Relaxed structures from a DFT study of the gas-phase oxidative addition Rh(hfac)(CO) + CH3OH → RhH(CH3O)(hfac)(CO); hfac: hexafluoroacetylacetonate

They can include metastable forms and fragments. Learned potentials proposed many of the starting structures.

A free molecule (7 C, 6 F, 5 H, 4 O and 1 Rh atoms, singlet), relaxed in ωB97X-D3(BJ):
23
pbc="F F F"
Rh -0.767 -1.189 0.827
C 0.598 -0.874 3.352
H 0.149 0.127 3.487
H 1.601 -0.737 2.911
H 0.718 -1.33 4.351
O -0.222 -1.734 2.595
C -2.171 -2.428 1.035
O -3.032 -3.144 1.189
H -1.795 -0.165 1.193
O 0.727 0.178 0.706
C 0.977 0.9 -0.298
C 0.358 0.911 -1.55
H 0.711 1.613 -2.301
C -0.678 0.025 -1.886
O -1.224 -0.848 -1.17
C -1.264 0.071 -3.318
F -1.09 -1.115 -3.919
F -0.687 1.012 -4.08
F -2.579 0.329 -3.266
C 2.146 1.877 -0.034
F 1.838 2.692 0.985
F 2.434 2.637 -1.102
F 3.25 1.19 0.294

The reactants' complex (7 C, 6 F, 5 H, 4 O and 1 Rh atoms, singlet), relaxed in ωB97X-D3(BJ):
23
pbc="F F F"
Rh -0.391 1.244 0.519
C -0.266 2.601 1.755
O -0.2 3.452 2.517
O 1.423 0.551 1.025
C 1.968 -0.438 0.481
C 1.486 -1.266 -0.551
H 2.116 -2.082 -0.894
C 0.24 -1.087 -1.152
O -0.631 -0.208 -0.899
C -0.197 -2.056 -2.27
F 0.738 -2.97 -2.567
F -1.311 -2.712 -1.9
F -0.476 -1.371 -3.392
C 3.358 -0.746 1.086
F 3.227 -1.103 2.374
F 4.141 0.34 1.03
F 3.99 -1.744 0.446
C -3.418 1.658 0.707
H -3.262 2.365 1.531
H -4.347 1.914 0.175
H -3.472 0.635 1.107
O -2.298 1.806 -0.184
H -2.417 1.216 -0.944
